* gas-phase reaction SiH3(OH) → SiH3 + OH: r2SCAN-D4//PBE0-D3(BJ) (remark: not checked against measurements) BDE at 298 K 488.3 kJ mol⁻¹
* gas-phase reaction InMe2(NMe2) → InMe(NMe2) + Me: ωB97M-V//PBE0-D3(BJ) (remark: not checked against measurements) BDE at 298 K 273.9 kJ mol⁻¹, ΔG (298 K, 1 bar) 227 kJ mol⁻¹, ΔG (500 K, 1 bar) 193 kJ mol⁻¹, ΔG (700 K, 1 bar) 160 kJ mol⁻¹
* gas-phase reaction Ta(NEt)(OMe)3 → Ta(NEt)(OMe)2 + OMe: CCSD(T)//PBE0-D3(BJ) (remark: not checked against measurements) BDE at 298 K 475.6 kJ mol⁻¹
* gas-phase reaction SeHMe → SeMe + H: r2SCAN-D4//PBE0-D3(BJ) BDE at 298 K 308.7 kJ mol⁻¹
* gas-phase reaction SiMe3(NMe2) → SiMe3 + NMe2: PBE0-D3(BJ) (remark: not checked against measurements) BDE at 298 K 374.0 kJ mol⁻¹, entropy of reaction, ΔS_rxn (T = 298 K, P = 1 bar) 185 J/(mol K)
* gas-phase reaction OsO2 → OsO + O: CCSD(T)//PBE0-D3(BJ) (remark: not checked against measurements; spin-orbit coupling is treated only roughly; a ground state's spin is unsure; a large T1 diagnostic; the program warned about an electronic state) BDE at 298 K 671.9 kJ mol⁻¹
* the gas-phase reaction MgCp(NiPr2) → MgCp + NiPr2: ωB97M(2)//PBE0-D3(BJ) (remark: not checked against measurements) BDE at 298 K 292.0 kJ mol⁻¹
* gas-phase reaction GeCl3(OSiH3) → GeCl2(OSiH3) + Cl: CCSD(T)//PBE0-D3(BJ) BDE at 298 K 381.7 kJ mol⁻¹
* gas-phase reaction AlI2 → AlI + I: PBE0-D3(BJ) (remark: not checked against measurements) BDE at 298 K 176.3 kJ mol⁻¹, entropy of reaction, ΔS_rxn (T = 298 K, P = 1 bar) 102 J/(mol K)
* gas-phase reaction Ti(OMe)4(C2H4) → Ti(OMe)4 + C2H4: ωB97M(2)//PBE0-D3(BJ) (remark: not checked against measurements; a ligand is only loosely held) BDE at 298 K 9.1 kJ mol⁻¹
* gas-phase reaction BMe2(SiCl3) → BMe2 + SiCl3: r2SCAN-D4//PBE0-D3(BJ) (remark: not checked against measurements) BDE at 298 K 340.9 kJ mol⁻¹
* gas-phase reaction BH2(OSiMe3) → BH2 + OSiMe3: PBE0-D3(BJ) (remark: not checked against measurements) BDE at 298 K 620.1 kJ mol⁻¹, entropy of reaction, ΔS_rxn (T = 298 K, P = 1 bar) 163 J/(mol K)